DFT results

[r2SCAN meta-GGA] Ca3Pt7Ga2 [R-3m]: elastic constant C11 = 234 GPa, elastic constant C12 = 90.8 GPa, elastic constant C13 = 95.0 GPa, elastic constant C33 = 262 GPa, elastic constant C44 = 49.7 GPa, elastic constant C14 = 11.8 GPa